DFT results

Crystal & Space group & Functional & Mean atomic volume [Å³/atom] \\
\hline
TaMo₂C₃ (tantalum molybdenum carbide) & P6₃/mmc & r2SCAN & 10.6 \\
BaAlGe (barium aluminum germanide) & P-6m2 & r2SCAN & 28.5 \\